DFT (r2SCAN) gives a free-standing 2D crystal of HfSSe (ε<sub>biax</sub> = +0.8% in plane) a valence band maximum below the vacuum level of 6.22 eV.

DFT (PBEsol) predicts that a sheet of GeSb2Te4 (remark: doubtful) has a valence band maximum below the vacuum level of 4.55 eV.

DFT (PBEsol) gives a free-standing 2D crystal of MoSe<sub>2</sub> a valence band maximum below the vacuum level of 5.52 eV.

PBE+D3(BJ) predicts that a sheet of Ga2SeS (remark: doubtful) has a valence band maximum below the vacuum level of 6.21 eV.

DFT (PBEsol) gives a free-standing 2D crystal of GeS<sub>2</sub> a valence band maximum below the vacuum level of 5.58 eV.

DFT (PBEsol) predicts that a free-standing 2D crystal of ScGe<sub>2</sub>SbSe<sub>5</sub> (ε<sub>biax</sub> = -3% in plane) (remark: doubtful) has a valence band maximum below the vacuum level of 4.41 eV.

HSE06@PBE gives a free-standing 2D crystal of Ga<sub>4</sub>N<sub>3</sub>Cl<sub>3</sub> (+1% uniaxial strain along the shortest lattice vector) (remark: doubtful) a valence band maximum below the vacuum level of 7.50 eV.

DFT (PBEsol) predicts that a free-standing 2D crystal of PtSe<sub>2</sub> (ε<sub>biax</sub> = +1.5% in plane) has a valence band maximum below the vacuum level of 5.71 eV.

DFT (PBEsol) gives a free-standing 2D crystal of GaBCO (remark: doubtful) a valence band maximum below the vacuum level of 6.02 eV.

PBE0@PBE gives a free-standing 2D crystal of InSe a valence band maximum below the vacuum level of 6.77 eV.

BLYP gives a free-standing 2D crystal of Zr<sub>2</sub>S<sub>2</sub>SeTe a valence band maximum below the vacuum level of 4.76 eV.

DFT (PBE) predicts that a free-standing 2D crystal of TiO<sub>2</sub> has a valence band maximum below the vacuum level of 8.30 eV.

HSE06@PBE predicts that a free-standing 2D crystal of WMoSe<sub>4</sub> (ε<sub>biax</sub> = -1.2% in plane) (remark: doubtful: the step to a band edge, which was taken from another method's bands, may not hold here) has a valence band maximum below the vacuum level of 5.29 eV.

r²SCANh predicts that an ultrathin sheet of aluminium trichloride has a valence band maximum below the vacuum level of 8.84 eV.

PBE+D3 predicts that a free-standing 2D crystal of BiSbTe<sub>3</sub> has a valence band maximum below the vacuum level of 5.11 eV.

DFT (r2SCAN) predicts that a free-standing 2D crystal of BiSc<sub>3</sub>SeTe<sub>5</sub> (remark: doubtful) has a valence band maximum below the vacuum level of 5.29 eV.

HSEsol predicts that a sheet of BiScSeTe2 (+4.8% uniaxial strain along a shortest lattice vector) has a valence band maximum below the vacuum level of 5.96 eV.

HSE06@PBE gives a free-standing 2D crystal of BiSbS<sub>3</sub> a valence band maximum below the vacuum level of 6.29 eV.

DFT (LDA) gives a free-standing 2D crystal of GeSe a valence band maximum below the vacuum level of 4.40 eV.

DFT (LDA) predicts that a free-standing 2D crystal of ScTeCl (uniaxial strain ε<sub>yy</sub> = +3.6%, y in-plane and ⊥ shortest lattice vector) has a valence band maximum below the vacuum level of 7.08 eV.

DFT (PBE) gives a free-standing 2D crystal of AlIn<sub>4</sub>GaTe<sub>6</sub> (remark: doubtful) a valence band maximum below the vacuum level of 5.34 eV.

DFT (PBE) predicts that a free-standing 2D crystal of SnGeBi<sub>4</sub>Te<sub>8</sub> (ε<sub>biax</sub> = +2.4% in plane) has a valence band maximum below the vacuum level of 5.13 eV.

r²SCAN+rVV10 predicts that a free-standing 2D crystal of BiSb<sub>3</sub>Se<sub>6</sub> has a valence band maximum below the vacuum level of 5.65 eV.

DFT (PBEsol) predicts that a free-standing 2D crystal of SrBrI (remark: doubtful) has a valence band maximum below the vacuum level of 7.03 eV.

PW91 gives a free-standing 2D crystal of BiSb<sub>3</sub>Te<sub>6</sub> a valence band maximum below the vacuum level of 5.08 eV.

PW91 gives a free-standing 2D crystal of SnSeTe a valence band maximum below the vacuum level of 5.34 eV.

DFT (r2SCAN) predicts that a free-standing 2D crystal of WMoO<sub>6</sub> (remark: doubtful) has a valence band maximum below the vacuum level of 9.15 eV.

PBEsol+D3(BJ) gives a sheet of AgI a valence band maximum below the vacuum level of 5.48 eV.

DFT (r2SCAN) gives a sheet of GeBiInTe4 (remark: doubtful) a valence band maximum below the vacuum level of 5.30 eV.

HSE03 predicts that a free-standing 2D crystal of MgMnBr<sub>4</sub> has a valence band maximum below the vacuum level of 7.09 eV.

DFT (PBE) predicts that a sheet of ZrPtS4 (+1.6% uniaxial strain along a shortest lattice vector, other dimensions held) has a valence band maximum below the vacuum level of 6.10 eV.

HSE06@PBE predicts that a free-standing 2D crystal of Sn<sub>2</sub>GeMgO<sub>4</sub> (remark: doubtful) has a valence band maximum below the vacuum level of 5.28 eV.